First-principles data

HSE06 hybrid DFT run on Al7 Bi1 Ge8 O28 [P1] finished: magnetization M = 0.00 μ_B/atom
r2SCAN meta-GGA run on BaPd2Zn3 [Cmcm] finished: magnetization M = 0.00 μ_B/atom